1. clausthalite (PbSe), C(Pb): DD-RSH-CAM shortest C–Se separation, defect charge +2 1.85 Å, off-centre displacement of the C atom at charge +2 1.44 Å, shortest C–Se separation, defect charge +1 1.89 Å, off-centre displacement of the C atom at charge +1 1.24 Å